Computed values

| crystal | symmetry | theory | remark | highest optical phonon frequency at Γ [cm-1] |
|---|---|---|---|---|
| Zr8Bi | I4/mmm | PBEsol | without LO-TO splitting | 181 |
| NbPo₂H | R3m | PET-MAD-S 1.6+D3(BJ) (machine-learned potential) | without LO-TO splitting | 817 |
| In₃CuRh₂La₃ | P6̄2m | PET-OMAD-S (machine-learned potential) | without LO-TO splitting | 168 |
| La2AsTe | P4/mmm | PBEsol | without LO-TO splitting | 179 |
| TiZnGa | P-6m2 | PET-OMat-S (machine-learned potential) | without LO-TO splitting | 253 |
| Cu₅Ni₂Co | R3m | PET-OMat-S (machine-learned potential) | without LO-TO splitting | 284 |
| VMo2C2 | R-3m | PBEsol | without LO-TO splitting | 707 |
| Li2AcBS4 | I-42m | PBEsol | without LO-TO splitting | 622 |
| Sr2Mg6Sn3 | P-62m | PET-MAD-S 1.6 (machine-learned potential) | without LO-TO splitting | 285 |
| Nb₆Ta₂Ti | C2/m | PET-MAD-S 1.6 (machine-learned potential) | without LO-TO splitting | 195 |
| Sn₆Cu₄AuCo | P3̄m1 | PBEsol | without LO-TO splitting | 249 |
| Sn₅SrTe₆ | C2/m | PBEsol | without LO-TO splitting | 131 |
| Hf3S2Se2Te2 | C2 | PET-MAD-S 1.6+D3(BJ) (machine-learned potential) | without LO-TO splitting | 304 |
| CoRuTa | P6₃/mmc | MACE-MPA-0 (machine-learned potential) | without LO-TO splitting | 231 |
| CoAuCuSn3 | P-3m1 | PET-OMat-S (machine-learned potential) | without LO-TO splitting | 223 |
| Mn₆CN₂ | P3̄1m | MACE-MPA-0 (machine-learned potential) | without LO-TO splitting | 511 |